2H-AgAlO2 by r2SCAN → largest phonon frequency in the Brillouin zone 820 cm^-1, highest long-wavelength LO phonon frequency ω_LO 820 cm^-1, average phonon frequency 391 cm^-1, Debye temperature from the mean phonon frequency 750 K, widest gap in the phonon density of states 0 cm^-1, zero-point vibrational energy 72.7 meV atom⁻¹
spinel Ni2CoS4 by r2SCAN → largest phonon frequency in the Brillouin zone 387 cm^-1, average phonon frequency 246 cm^-1, Debye temperature from the mean phonon frequency 472 K, widest gap in the phonon density of states 0 cm^-1, zero-point vibrational energy 45.8 meV atom⁻¹, isochoric specific heat capacity (298 K) 0.505 J/(g K)
Na14Mn2O9 (space group P-3) by r2SCAN+U → largest phonon frequency in the Brillouin zone 503 cm^-1, average phonon frequency 252 cm^-1, Debye temperature from the mean phonon frequency 484 K, widest gap in the phonon density of states 26 cm^-1, zero-point vibrational energy 46.9 meV atom⁻¹, isochoric specific heat capacity (298 K) 0.946 J/(g K)
orthorhombic BaPdO2 (space group Cmcm, no. 63) by r2SCAN → largest phonon frequency in the Brillouin zone 638 cm^-1, highest long-wavelength LO phonon frequency ω_LO 638 cm^-1, average phonon frequency 269 cm^-1, Debye temperature from the mean phonon frequency 516 K, widest gap in the phonon density of states 90 cm^-1, zero-point vibrational energy 50.1 meV atom⁻¹
Ba2BiSbO6 (space group R-3) by r2SCAN → largest phonon frequency in the Brillouin zone 687 cm^-1, average phonon frequency 257 cm^-1, Debye temperature from the mean phonon frequency 494 K, widest gap in the phonon density of states 58 cm^-1, zero-point vibrational energy 47.9 meV atom⁻¹, isochoric specific heat capacity (298 K) 0.303 J/(g K)
orthorhombic Li2UO4 (space group Pnma, no. 62) by r2SCAN → largest phonon frequency in the Brillouin zone 818 cm^-1, highest long-wavelength LO phonon frequency ω_LO 818 cm^-1, average phonon frequency 344 cm^-1, Debye temperature from the mean phonon frequency 659 K, widest gap in the phonon density of states 0 cm^-1, zero-point vibrational energy 63.9 meV atom⁻¹
monoclinic TlV5S8 (space group Cm, no. 8) by r2SCAN → largest phonon frequency in the Brillouin zone 410 cm^-1, highest long-wavelength LO phonon frequency ω_LO 410 cm^-1, average phonon frequency 228 cm^-1, Debye temperature from the mean phonon frequency 438 K, widest gap in the phonon density of states 0 cm^-1, zero-point vibrational energy 42.4 meV atom⁻¹
triclinic NiGaO3 (space group P-1, no. 2) by r2SCAN+U → largest phonon frequency in the Brillouin zone 708 cm^-1, average phonon frequency 393 cm^-1, Debye temperature from the mean phonon frequency 754 K, widest gap in the phonon density of states 0 cm^-1, zero-point vibrational energy 73.1 meV atom⁻¹, isochoric specific heat capacity (298 K) 0.519 J/(g K)
Gd2CuO4 (space group Cmce) by r2SCAN → largest phonon frequency in the Brillouin zone 607 cm^-1, average phonon frequency 294 cm^-1, Debye temperature from the mean phonon frequency 565 K, widest gap in the phonon density of states 0 cm^-1, zero-point vibrational energy 54.7 meV atom⁻¹, isochoric specific heat capacity (298 K) 0.326 J/(g K)
triclinic PdP3O9 (space group P-1, no. 2) by r2SCAN → largest phonon frequency in the Brillouin zone 1275 cm^-1, highest long-wavelength LO phonon frequency ω_LO 1265 cm^-1, average phonon frequency 530 cm^-1, Debye temperature from the mean phonon frequency 1016 K, widest gap in the phonon density of states 134 cm^-1, zero-point vibrational energy 98.5 meV atom⁻¹
cubic CoNi7 (space group Fm-3m, no. 225) by r2SCAN → largest phonon frequency in the Brillouin zone 305 cm^-1, average phonon frequency 213 cm^-1, Debye temperature from the mean phonon frequency 409 K, widest gap in the phonon density of states 0 cm^-1, zero-point vibrational energy 39.7 meV atom⁻¹, isochoric specific heat capacity (298 K) 0.387 J/(g K)
orthorhombic Fr2Ag2ZrSe4 (space group C222, no. 21) by r2SCAN+rVV10 → largest phonon frequency in the Brillouin zone 284 cm^-1, highest long-wavelength LO phonon frequency ω_LO 284 cm^-1, average phonon frequency 109 cm^-1, Debye temperature from the mean phonon frequency 209 K, widest gap in the phonon density of states 58 cm^-1, zero-point vibrational energy 20.3 meV atom⁻¹
monoclinic ordered Sn2Se0.5S2.5 (space group C2/m, no. 12) by r2SCAN+rVV10 → largest phonon frequency in the Brillouin zone 292 cm^-1, average phonon frequency 154 cm^-1, Debye temperature from the mean phonon frequency 296 K, widest gap in the phonon density of states 7 cm^-1, zero-point vibrational energy 28.7 meV atom⁻¹, isochoric specific heat capacity (298 K) 0.331 J/(g K)
rhombohedral KSmS2 (space group R-3m, no. 166) by r2SCAN+rVV10 → largest phonon frequency in the Brillouin zone 298 cm^-1, highest long-wavelength LO phonon frequency ω_LO 298 cm^-1, average phonon frequency 168 cm^-1, Debye temperature from the mean phonon frequency 323 K, widest gap in the phonon density of states 0 cm^-1, zero-point vibrational energy 31.3 meV atom⁻¹
tetragonal ordered Ba0.5Sr0.5CuSF (space group P4mm, no. 99) by r2SCAN → largest phonon frequency in the Brillouin zone 387 cm^-1, highest long-wavelength LO phonon frequency ω_LO 387 cm^-1, average phonon frequency 169 cm^-1, Debye temperature from the mean phonon frequency 324 K, widest gap in the phonon density of states 0 cm^-1, zero-point vibrational energy 31.4 meV atom⁻¹
GeO2 (space group Ama2) by r2SCAN → largest phonon frequency in the Brillouin zone 968 cm^-1, highest long-wavelength LO phonon frequency ω_LO 968 cm^-1, average phonon frequency 427 cm^-1, Debye temperature from the mean phonon frequency 820 K, widest gap in the phonon density of states 234 cm^-1, zero-point vibrational energy 79.5 meV atom⁻¹; vs measured: GeO2 (amorphous): Debye temperature = 309 K (low-temperature limit)